{"compound": "HfNi3O5", "space_group": "Pmn21", "method": "r²SCAN+U", "atomic volume [Å3/atom]": 12.1}
{"compound": "BiAuHfTe4", "space_group": "Cc", "method": "r²SCAN+rVV10", "atomic volume [Å3/atom]": 32.0}
{"compound": "AgTi5Ca", "space_group": "P1", "method": "r²SCAN", "atomic volume [Å3/atom]": 19.6}
{"compound": "Nb3N4", "space_group": "Pbcn", "method": "r²SCAN", "atomic volume [Å3/atom]": 11.5}
{"compound": "L10 CuNi", "method": "GGA-PBEsol", "atomic volume [Å3/atom]": 10.8}
{"compound": "VMg7O8", "space_group": "P4/mmm", "method": "r²SCAN+U", "atomic volume [Å3/atom]": 9.4}
{"compound": "Sn4Si", "space_group": "P2/m", "method": "r²SCAN", "atomic volume [Å3/atom]": 32.1}
{"compound": "GaHoBr6", "space_group": "C2/m", "method": "r²SCAN+rVV10", "atomic volume [Å3/atom]": 33.3}